Computed values

1. clean (-111) surface of monoclinic ZrO2, ordered monolayer of the thiol C6H5F9S (R-SH → RS* + H*, R = 1H,1H,2H,2H-perfluorohexyl, H* on a surface anion), 3.38 molecules per nm², 3 per cell: BEEF-vdW on rev-vdW-DF2 geometries (remark: this kind of calculation missed its lab check; such changes were mostly too negative; protons moved, so the layer isn't quite the equation's product) ΔΦ (vacuum level shift, no band bending) 0.23 eV
2. homogeneous gas reaction in which PtCl2(CO)2 oxidatively adds SiHCl3 to afford PtH(SiCl3)Cl2(CO)2: ωB97X-D3(BJ) Hirshfeld charge q_Pt in reactant 1 0.33 e, length of the reacting Si–H bond in the second reactant 1.47 angstrom, Si–H Mayer bond order in the second reactant (reacting bond) 0.94, Si Hirshfeld charge (reactant 2) 0.35 e
3. a-Al2O3/a-InGaZn4O7 stack, added F atom (bonded to 1 Al at 1.84 Å and 2 Zn at 2.07 to 2.21 Å; 0.3 Å into the amorphous Al2O3 from the interface) at an O vacancy with added F (charge +1; 0.3 Å into the amorphous Al2O3 from the interface) in a stack: hybrid DFT (HSE06) (remark: one small model of the interface) ground-state IAO charge of F -0.63 e
4. hydrogen interstitial near the heterointerface of an amorphous Y2O3 film on amorphous SiO2, 5.6 Å into the amorphous Y2O3 from interface 2, bonded to 1 O + 1 Y at charge +1, bonded to 4 Y at charge -2, Fermi level at the VBM of amorphous Y2O3, against H2 molecules: DFT (r2SCAN) (remark: one site in one model; its depth differs with its charge; not checked against measurements) E^f (q = -1) 2.11 eV, E^f (q = -2) 6.74 eV
5. AlN, Co(Al) defect, charge 0, spin 2, about Cs symmetry: hybrid DFT (HSE06) summed spin population Σρ(Al) 0.10 electrons, summed spin population Σρ(Co) 3.04 electrons, summed spin population Σρ(N) 0.86 electrons
6. In-Ga-O in the amorphous phase (In:Ga at. ratio 1:2), O atom (neighbours Ga at 1.89 Å (which has 5 O), Ga at 1.91 Å (5 O), In at 2.11 Å (5 O)), defect-free, quenched sample 5: DFT (r2SCAN) (remark: not checked against measurements; a learned potential made the glass) O 1s XPS binding energy shift (initial-state approximation) referenced to the mean of all O sites in the defect-free film -0.18 eV
7. RuSi [Pm-3m], Pt on Ru's site, rich limits set by the pure elements or spontaneous vacancies, ignoring other compounds: RPBE on r²SCAN geometries (remark: not checked against measurements; may not be converged with the cell's size) Pt impurity formation energy in the Ru-rich limit, referenced to bulk Pt 0.50 eV, Pt impurity formation energy in the Si-rich limit, referenced to bulk Pt 0.03 eV
8. the gas-phase ligand exchange Cu(acac)2 + Si2H6 → CuH(acac) + CH3C(O)CHC(CH3)OSiH2SiH3, acac: acetylacetonate: ωB97X-D3(BJ) length of the reacting Cu–O bond in the first reactant 1.92 angstrom, MBO(Cu–O) for the reacting bond in the first reactant 1.16, Hirshfeld charge q_Cu in reactant 1 0.65 e, length of the reacting Si–H bond in the second reactant 1.49 angstrom, Si–H Mayer bond order in the second reactant (reacting bond) 0.95, Hirshfeld partial charge on Si at the reaction site of the second reactant 0.2 e
9. (101) surface of α-cristobalite SiO2 bearing 2.4 trimethylsiloxy and 2.4 OH groups per square nanometer, C atom (in a molecule with no bond to the surface; bonded to 3 H and C; one of 2 alike) of intact adsorbed 3-hexyne, coverage 0.61 per nm²: PBEsol ΔSCF on r²SCAN+rVV10 geometries (remark: not checked against measurements; one of several forms of this termination; at best metastable, as a reacted form is lower) core-level C 1s binding-energy shift (relative to C bonded to 3 H and C in gaseous hexyne) -1.15 eV
10. loss of one Cl atom from adsorbed MoCl5 to the Mo(321) surface, leaving MoCl4* and Cl*, at a CH3 precoverage of 7.2 per nm², 1.11 nm² cell: r²SCAN+rVV10//rev-vdW-DF2 (remark: the same calculation in rev-vdW-DF2 missed its lab check on clean surfaces' barriers; the layer rearranges into a higher form than its reference, and a lower one may exist; the search may have missed a lower arrangement of the layer) reaction barrier measured from the adsorbed reactant 0.40 eV, transition-state energy relative to the gas-phase reactant -2.75 eV
11. elementary step SiH2I2* → SiHI2* + H* on tetragonal WSi2(112) (Si termination) with CH pre-adsorbed at 6.4 per nm², 1.24 nm² cell: RPBE//rev-vdW-DF2 (remark: not checked against measurements; the surface itself rearranges; the layer rearranges into a higher form than its reference, and a lower one may exist) reaction energy with each species adsorbed separately -0.82 eV
12. hexagonal Ru [P63/mmc, No. 194], random distribution of Ag on the Ru sublattice, 3.1 per 100 lattice sites, atoms at rest, averaged over directions: LDA + Kubo-Greenwood on PBEsol geometries ρ0 12.0 μΩ-cm, residual resistivity per unit defect concentration 3.8 μΩ cm per % of sites
13. single Bi atom adsorbed on clean RuAl(110): transition-state theory on rev-vdW-DF2 (remark: the same calculation in r2SCAN+rVV10 missed its lab check on barriers) adatom hop rate per path along the easy diffusion direction at 25 °C 1900 s⁻¹, adatom hop rate per path along the easy diffusion direction at 100 °C 120000 s⁻¹, adatom hop rate per path along the easy diffusion direction at 250 °C 1.3e+07 s⁻¹, adatom hop rate per path along the easy diffusion direction at 400 °C 1.7e+08 s⁻¹
14. Ga2O3 in the amorphous phase, O atom (bonded to 3 Ga at 1.85 to 1.89 Å), defect-free, quenched sample 6: r²SCAN with semicore states (remark: such values missed their lab check; a learned potential made the glass) C_Q(¹⁷O) 5.42 MHz
15. dissociation step *B2 → 2 *B on the (100) facet of CoSi terminated by both Co and Si: rev-vdW-DF2 (remark: this method missed its lab check; the surface itself rearranges; the saddle has no imaginary mode on a rigid slab; the top lies below the separated reactants or products) reaction barrier measured from the adsorbed reactant 1.55 eV
16. rutile SnO2 [P42/mnm, No. 136], Ta(Sn)-Ga(Sn), charge +1, spin 1/2, about Cs symmetry, nucleus: Sn with 6 O at 2.05 to 2.09 Å, 4.86 Å from the atom with the most spin, mean of 2 alike: r²SCAN on HSE06 geometries atomic spin population (Voronoi partitioning) 0.000 electrons